DFT results

Zn4SSeTe2 (Amm2), Cu dopant on a Zn site (Cu_Zn) (next to 2 Se and 2 Te), 12.5% Cu doping by WC -> theoretical widest gap in the density of states around EF 0.383 eV, theoretical E_LUMO − E_HOMO 0.000 eV